{"compound": "Ti6TaAl5", "space_group": "#10", "method": "PBEsol", "formation enthalpy [eV/atom]": -0.33}
{"compound": "Cu2RhCl6", "space_group": "#148", "method": "r2SCAN+D3(BJ)", "remark": "without LO-TO splitting", "highest Γ-point phonon frequency [1/cm]": 329}
{"compound": "YFeIn", "space_group": "#12", "method": "r2SCAN+rVV10", "net magnetic moment μ [Bohr magnetons per atom]": 0.67}
{"compound": "BaBF5", "space_group": "#31", "system": "under biaxial strain of +1% in the (001) plane", "method": "HSE06", "volume per atom [Å3/atom]": 14.1}